{"formula": "IrAgCu4", "sg": "Pm", "xc": "SevenNet-l3i5 (machine-learned potential)", "formation enthalpy [eV atom⁻¹]": 0.1}
{"formula": "Ge2Si3C3Sn2", "sg": "R3m, No. 160", "xc": "DFT (LDA)", "formation enthalpy [eV atom⁻¹]": 0.5}
{"formula": "Ti2IrCu", "sg": "P4/mmm, No. 123", "xc": "optB86b-vdW", "remark": "doubtful: it includes the strain energy of another functional's geometry", "formation enthalpy [eV atom⁻¹]": -0.5}
{"formula": "Bi2InSb3S9", "case": "sheet", "xc": "r2SCAN+rVV10", "remark": "doubtful: it includes the strain energy of another functional's geometry", "formation enthalpy [eV atom⁻¹]": -0.4}
{"formula": "NbVCSi", "sg": "R3m, No. 160", "xc": "DFT (r2SCAN)", "formation enthalpy [eV atom⁻¹]": -0.4}
{"formula": "InGa4As3Sb2", "sg": "Cm, No. 8", "xc": "DFT (PBEsol)", "formation enthalpy [eV atom⁻¹]": -0.2}
{"formula": "RuFeTe4", "sg": "P2/m, No. 10", "xc": "WC", "formation enthalpy [eV atom⁻¹]": -0.2}
{"formula": "ZrVSiGe", "sg": "Pmm2", "xc": "DFT (PBE)", "remark": "doubtful: it includes the strain energy of another functional's geometry", "formation enthalpy [eV atom⁻¹]": -0.4}